- Ti$_{3}$Co$_{2}$Ga$_{3}$ [P$\bar{6}$2m]: r2SCAN formation energy per atom -0.5 eV atom⁻¹
- trirutile Li$_{2}$TiF$_{6}$, +1.6% biaxial strain in the (100) plane: PBEsol directional harmonic mean hole mass ⟨1/m$_{h}$*⟩⁻¹ 3.792 m_e, strain-induced change in total energy 0.865 meV atom⁻¹, direction-averaged in-plane stress σ$_{ip}$ (positive for tension) 1.400 GPa
- ZrGe$_{2}$O$_{6}$ [P$\bar{3}$1m]: LDA theoretical E$_{g}$^dir 3.752 eV
- Mn$_{2}$HfZr$_{2}$S$_{8}$ [C2/m]: LDA magnetic moment per atom 0.7 μB per atom